a-Nb0.77Ti0.23O2.39
functional: r2SCAN with HSE06's shift
remark: a learned potential made the glass
calculated Tauc gap: 4.13 eV
refractive index at 633 nm: 2.201

amorphous Zr36La26Si26Al12 oxide
functional: r2SCAN+rVV10
remark: a learned potential made the glass
density: 4.758 g/cm³
Young's modulus: 98.0 GPa
mean coordination of the cations: 5.74
mean bond length: 2.135 Å
formation energy: -3.47 eV/atom